Simulation summary

optB88-vdW//r²SCAN+rVV10 gives (cyclopentadienyl)tris(dimethylamido)hafnium adsorbed on a full inhibitor layer of acetic acid (bound by AcOH + OH* → C2H3O2* + H2O; 3.4 per nm²) on amorphous SiO2 surface with an OH density of 4.1 nm⁻² (supercell area of 1.45 nm²) (remark: not checked against measurements; one patch of a glass that a learned potential made; the slab has a lower form) a molecular ΔE_ads (negative for binding) of -1.02 eV.
rev-vdW-DF2//r²SCAN+rVV10 gives tetrakis(dimethylamido)hafnium adsorbed on a full inhibitor layer of 1,3-diisopropylimidazol-2-ylidene (bound by IiPr → C9H15N2* + ½ H2; 1.3 per nm²) on bare W(110) (1.48 nm² cell) (remark: not checked against measurements; the reference layer relaxed to a lower form) a molecular ΔE_ads (negative for binding) of -0.93 eV.
r²SCAN+rVV10 predicts that MoCl5 adsorbed on a full inhibitor layer of butylphosphonic acid (bound by BuPO3H2 → PC4H10O3* + ½ H2; 5.6 per nm²) on bare TiN(100) (1.78 nm² cell) (remark: not checked against measurements; the adsorbed precursor is ionized, so this holds only at about one per cell) has a molecular ΔE_ads (negative for binding) of -1.33 eV.
r²SCAN+rVV10 gives H2O adsorbed on a full inhibitor layer of butanal (bound by butanal → C4H7O* + ½ H2; 3.8 per nm²) on bare Ru(0001) (1.57 nm² cell) (remark: this method missed its lab check on layers' densities and losses; includes a rearrangement of the surface) a molecular ΔE_ads (negative for binding) of -0.57 eV.
rev-vdW-DF2//r²SCAN+rVV10 gives MoCl5 adsorbed on a full inhibitor layer of butylamine (bound by BuNH2 → C4H11N*; 1.7 per nm²), less one molecule per cell, on amorphous Si3N4 with 4.3 NH2 and 4.3 NH per nm² (1.16 nm² cell) (remark: not checked against measurements; a better pose may have been missed; one patch of a glass that a learned potential made; the slab has a lower form) a molecular ΔE_ads (negative for binding) of -1.75 eV.
r²SCAN+rVV10 gives benzenethiol adsorbed on amorphous Al2O3 surface with an OH density of 7.2 nm⁻² (supercell area of 1.11 nm²) (remark: not checked against measurements; one patch of a glass that a learned potential made; the slab has a lower form) a molecular ΔE_ads (negative for binding) of -1.07 eV.